Calculated properties

Compound & Space group & Theory & Remark & Calculated band gap [eV] & measured \\
\hline
Na$_3$CeAc$_2$S$_6$ & #12 & r2SCAN+rVV10 & - & 1.01 & - \\
RbH$_2$PO$_2$ & #62 & DFT-HSE06 & - & 6.78 & - \\
monoclinic Ba2EuAlO5 & P2_1 & DFT-HSE06 & - & 3.57 & - \\
Tl$_2$Sn$_3$Te$_4$ & #12 & DFT-HSE06 & - & 0.13 & - \\
Ca2MnInO5 & P21 & DFT-HSE06 & - & 3.15 & - \\
RaFeRuO6 & P312 & DFT-HSE06 & - & 1.50 & - \\
FeHfF$_6$ & #2 & DFT-HSE06 & - & 4.22 & - \\
CrO2 & Pnma & DFT-HSE06 & - & 0.85 & - \\
SrNi$_2$P$_2$ & #129 & DFT-HSE06 & - & 0.00 & SrNi2P2 (phase not stated): band gap 0 eV (a metal, no gap) \\
C$_9$H$_9$Br$_2$CuN$_2$ & #12 & DFT-HSE06 & - & 1.22 & - \\
Sr$_2$ScS$_3$ & #164 & DFT-r2SCAN & - & 0.00 & - \\
KCdMnCl6 & C2/c & r2SCAN+U+rVV10 & - & 0.81 & - \\
HfTi3Mn2 & P4/mmm & DFT-r2SCAN & - & 0.00 & - \\
Li2Tl2NiF6 & R-3m & DFT-HSE06 & - & 5.25 & - \\
NiP$_2$O$_7$ & #2 & r2SCAN+U & - & 0.29 & - \\
ErS2 & P4/nmm & DFT-HSE06 & 4f levels left out & 0.00 & - \\
C$_{12}$H$_6$N$_4$O$_2$S & #2 & DFT-HSE06 & - & 2.34 & - \\
K2SrCeO4 & P2/m & DFT-HSE06 & - & 4.14 & - \\
K2Sr3Si3O10 & C2/c & DFT-HSE06 & - & 6.33 & - \\
NbFeRhGa & #216 & DFT-r2SCAN & - & 0.00 & - \\
ZnInBrCl$_2$ & #11 & DFT-HSE06 & - & 3.81 & - \\
C10H15N3OS & P-1 & r2SCAN+rVV10 & - & 3.31 & - \\
Tl$_3$Bi$_2$NpS$_6$ & #12 & r2SCAN+rVV10 & - & 0.43 & - \\
RaSrSe$_2$ & #166 & DFT-HSE06 & - & 2.95 & - \\
Sr4OCl6 & P63mc & DFT-HSE06 & - & 6.18 & - \\
Cs$_2$Cu(SeO$_3$)$_2$ & #12 & DFT-HSE06 & - & 3.03 & - \\
Sr$_8$PdRh$_3$O$_{16}$ & #82 & DFT-HSE06 & - & 1.20 & - \\
Zr$_2$S$_3$ & #148 & DFT-HSE06 & - & 0.00 & - \\
(C$_4$H$_{10}$N$_2$)(C$_6$H$_6$O$_2$) & #2 & DFT-HSE06 & - & 4.15 & - \\
C$_{10}$H$_{21}$ClCuN$_3$Si & #2 & r2SCAN+rVV10 & - & 3.74 & - \\
K$_2$LiMnO$_4$ & #12 & DFT-HSE06 & - & 3.58 & - \\
K4Pa3PuTe8 & R-3m & r2SCAN+rVV10 & - & 0.00 & - \\